Calculated properties

Compound  Symmetry  Theory  B$_0$ [GPa]
Al$_3$Co$_{22}$Y$_5$  Cmmm  DFT (r2SCAN)  137